Task: estimate the HSE06 hybrid DFT result for the O_C–C_Si complex in zinc-blende silicon carbide (3C polytype, charge +1, spin 1/2, about C3v symmetry, nucleus: C with 4 Si at 1.88 to 1.89 Å, 4.4 Å from the atom with the most spin, mean of 3 alike).
Answer: smallest-magnitude principal component of the carbon-13 HFC tensor 22.8 MHz, intermediate-magnitude principal value of the ¹³C hyperfine tensor 22.8 MHz, A(¹³C) principal value (largest in magnitude) 25.9 MHz and core-polarization correction to the ¹³C Fermi-contact hyperfine coupling -0.51 MHz